Calculated properties

a shorted capacitor of polar (Pca21) Hf0.5Zr0.5O2 (001) between W(110) electrodes, 8 cation planes thick, ordered alloy, bcc W strained to fit the film, abrupt single-domain model, polarization counted from cubic fluorite, with V in place of all the outermost cations and 1/2 O added for each outermost cation at its top interface, polarized toward the top interface, planes counted from the interface that the polarization points away from / r2SCAN+rVV10 (remark: not checked against measurements) / out-of-plane polar cation–anion displacement δ_z in cation plane 8: 0.33 Å